First-principles data

Task: estimate the DFT (PBEsol) result for orthorhombic MoNi3 (space group Pmmn) (with lattice parameters ordered a < b) (remark: not checked against measurements).
Answer: ballistic conductance per area (across the (001) plane) 0.397 ×10¹⁵ S/m², ballistic conductance per area (across the (100) plane) 0.485 ×10¹⁵ S/m², ballistic conductance per area (across the (010) plane) 1.20 ×10¹⁵ S/m², ballistic conductance per area (across the (110) plane) 0.833 ×10¹⁵ S/m², ballistic conductance per area (across the (101) plane) 0.471 ×10¹⁵ S/m² and ballistic conductance per area (across the (011) plane) 0.830 ×10¹⁵ S/m²

Task: estimate the r2SCAN + SOC result for orthorhombic ZrRhGe (space group Pnma) (crystal structure from r2SCAN, cell edges b, a, c in order of increasing length).
Answer: ballistic conductance per area (across the (111) plane) 0.441 ×10¹⁵ S/m²

Q: What does DFT (PBEsol) give for tetragonal LaPd2Sb2 (space group P4/nmm) (DFT-r2SCAN optimised crystal structure)?
A: The ballistic conductance per area (across the (001) plane) is 0.250 ×10¹⁵ S/m², the ballistic conductance per area (across the (100) plane) is 0.386 ×10¹⁵ S/m², the ballistic conductance per area (across the (110) plane) is 0.373 ×10¹⁵ S/m², the ballistic conductance per area (across the (101) plane) is 0.377 ×10¹⁵ S/m² and the ballistic conductance per area (across the (111) plane) is 0.366 ×10¹⁵ S/m².

Q: What does DFT (r2SCAN) give for Chevrel-phase SnMo6S8 (DFT-r2SCAN optimised crystal structure)?
A: The ballistic conductance per area (across the (0001) plane) is 0.267 ×10¹⁵ S/m², the ballistic conductance per area (across the (10-10) plane) is 0.225 ×10¹⁵ S/m², the ballistic conductance per area (across the (11-20) plane) is 0.221 ×10¹⁵ S/m² and the ballistic conductance per area (across the (10-11) plane) is 0.247 ×10¹⁵ S/m².

Q: What does LAK give for tetragonal TaSiAs (space group P4/nmm) (DFT-r2SCAN optimised crystal structure)?
A: The ballistic conductance per area (across the (001) plane) is 0.238 ×10¹⁵ S/m², the ballistic conductance per area (across the (100) plane) is 0.255 ×10¹⁵ S/m², the ballistic conductance per area (across the (110) plane) is 0.248 ×10¹⁵ S/m², the ballistic conductance per area (across the (101) plane) is 0.260 ×10¹⁵ S/m² and the ballistic conductance per area (across the (111) plane) is 0.257 ×10¹⁵ S/m².

Q: What does DFT (PBEsol) give for Rh5Si3 (space group Pbam) (r2SCAN structure, axes c < a < b)?
A: The ballistic conductance per area (across the (111) plane) is 0.425 ×10¹⁵ S/m².

Task: estimate the LAK result for tetragonal BaAg2As2 (space group I4/mmm) (DFT-r2SCAN optimised crystal structure).
Answer: ballistic conductance per area (across the (001) plane) 0.175 ×10¹⁵ S/m², ballistic conductance per area (across the (100) plane) 0.113 ×10¹⁵ S/m², ballistic conductance per area (across the (110) plane) 0.122 ×10¹⁵ S/m², ballistic conductance per area (across the (101) plane) 0.122 ×10¹⁵ S/m² and ballistic conductance per area (across the (111) plane) 0.125 ×10¹⁵ S/m²

Task: estimate the LAK result for orthorhombic Mo2CoB2 (space group Immm) (remark: not checked against measurements).
Answer: ballistic conductance per area (across the (111) plane) 0.747 ×10¹⁵ S/m² and ballistic conductance per area (mean over all planes) 0.731 ×10¹⁵ S/m²